First-principles data

Formula  System  Method  Remark  G_rel of transition state 2 (H transfer and Si–N bond rupture, 25 °C, zero at the isolated reactants) [kJ mol⁻¹]
hydrolytic Si–N scission mediated by aqueous H3PO4 in a Si(OH)3-NHSi(OH)3 cluster representing silicon nitride  extra explicit waters: 3, etchant: 1 M, mechanism: associative  r2SCAN-D4/SMD//B3LYP-D4  this method missed its lab check; a structure keeps a stray imaginary mode  25.9